Simulation summary

- TlGe$_2$IBr$_4$ (space group I4/mcm): r2SCAN calculated band gap 1.79 eV